First-principles data

DFT (PBEsol) predicts that PtTl₂IBr₅ in No. 107 (remark: without LO-TO splitting) has a highest Γ-point phonon frequency of 237 cm^-1.
PBEsol+DMFT gives TiSc₂N₃ in No. 71 (constrained to the Sc₂ZrN₃ lattice) a maximum dynamically screened moment of a d shell in the paramagnetic state of 0.106 Bohr magnetons, an instantaneous d-shell moment (maximum over sites) of 1.367 Bohr magnetons and a mass enhancement factor of 1.137.
HSE06 hybrid DFT gives ordered Zn₀.₅Cd₀.₅At₂ in No. 17 a cell length a of 6.789 Å, a b of 12.15 Å, a lattice parameter c of 6.749 Å, a crystallographic density Dx of 6.071 g/cm^3, an average nearest-neighbor distance of 2.789 Å and a shortest Cd–neighbor distance in the first coordination shell of 2.901 Å.
r2SCAN meta-GGA predicts that HfCuGa in P-6m2 has an electrical resistivity at 300 K of 22 uOhm cm.
DFT (PBEsol) gives Rb₂SeCl₄Br₂ in No. 139 a me* of 0.45 m_e.
DFT (PBEsol) predicts that FeCrV₄ in No. 123 ((001)-plane biaxial strain: +2%, cell clamped out of plane) has a wavenumber of the lowest-lying optical phonon at the Brillouin zone centre (negative if imaginary) of 105.1 cm^-1.
DFT-LDA predicts that GaAlPSb in P-4m2 (at 1.5 GPa) has a calculated minimum vertical band gap of 0.370 eV.
r2SCAN meta-GGA gives Ti2GaN in P63/mmc a phonon contribution to the basal-plane electrical resistivity at 300 K of 21.07 uOhm cm, an e-ph resistivity at 300 K (I ∥ c) of 24.11 uOhm cm, an e-ph coupling constant of 0.293 and an electronic mean free path at T = 300 K of 7.589 nm.
r2SCAN meta-GGA predicts that Au₅MgAs in No. 123 (remark: without LO-TO splitting) has a highest Γ-point phonon frequency of 219 cm^-1.
WC gives La3Sb2Se in P-3m1 a volume per atom of 32 A^3/atom.
DFT (PBEsol) predicts that Sc₃C₂ in No. 12 has a volume per atom of 16 A^3/atom.
r2SCAN meta-GGA predicts that AgCuMg₄ in No. 123 has a D(E) averaged from about 0.2 eV below to about 0.2 eV above EF of 0.255 states/eV per atom, a Drude ħω_p (rms average over x, y and z) of 7.418 eV, an intraband plasma frequency ωp (E ∥ ab) of 7.482 eV, a Drude plasma energy ħω_p along the c axis of 7.288 eV, an orientationally averaged ρλ figure of merit of 11.36 10⁻¹⁶ Ω m² and a (ρλ)_ab of 11.00 10⁻¹⁶ Ω m².